Calculated properties

Within r²SCAN, Co1 Hf1 Nb1 Si2 (space group C2/m, no. 12) is found to have a DOS at the Fermi level of 0.47 per eV per atom. Within r²SCAN, Au4 Ba1 In2 (space group I4/mmm, no. 139) is found to have a DOS at the Fermi level of 0.31 per eV per atom. Gd3 Ni6 Si2 (space group Im-3m, no. 229) was studied in r²SCAN, where its DOS at the Fermi level equals 0.32 per eV per atom. Ag3 Al4 Ba2 Mg1 (space group P-4m2, no. 115) was studied in r²SCAN, where its DOS at the Fermi level equals 0.63 per eV per atom. Within r²SCAN, Y3RuIn2 (space group Cmmm) is found to have a DOS at the Fermi level of 0.41 per eV per atom. Within r2SCAN+rVV10, Mg1 Mn2 Te4 (space group Fd-3m, no. 227) is found to have a DOS at the Fermi level of 0.40 per eV per atom. Within r²SCAN, La2Fe2Al (space group Cmmm) is found to have a DOS at the Fermi level of 0.66 per eV per atom. Within r²SCAN, Ag4 Ca1 Mg1 (space group P6/mmm, no. 191) is found to have a DOS at the Fermi level of 0.39 per eV per atom. Within r²SCAN, Ga5 Ru1 Sc6 (space group Cmmm, no. 65) is found to have a DOS at the Fermi level of 0.35 per eV per atom. Within r²SCAN, Au3 Tm1 (space group Pmmn, no. 59) is found to have a DOS at the Fermi level of 0.32 per eV per atom. C1 F1 La2 (space group R-3m, no. 166) was studied in r²SCAN, where its DOS at the Fermi level equals 0.37 per eV per atom. Within r²SCAN, In2 Mg1 Ti1 (space group P4/mmm, no. 123) is found to have a DOS at the Fermi level of 0.52 per eV per atom.